Simulation summary

Calculations on Ni2C [P-3m1] with r2SCAN yield a mean atomic volume of 10.0 Å³/atom. Calculations on SrTaCu2As3 [C2] with r2SCAN yield a mean atomic volume of 22.7 Å³/atom. With r2SCAN, we obtain for LiSrP [P-6m2] a bulk modulus B of 45 GPa. With r2SCAN, we obtain for Cr3Mn3C [Fd-3m] a highest magnetic moment on any atom of 3.16 μ_B, a magnetisation μ0M of 0.15 T and an unsigned degree of spin polarisation at EF of 6 %.